Simulation summary

| compound | method | remark | 0 K thermochemical threshold energy [eV] |
|---|---|---|---|
| dissociative (e,2e) ionization of gas-phase W(CO)(NO) to NO⁺ and neutral W(CO) | r2SCAN-D4//ωB97X-D3(BJ) | not checked against measurements; a ground state's spin is unsure | 13.42 |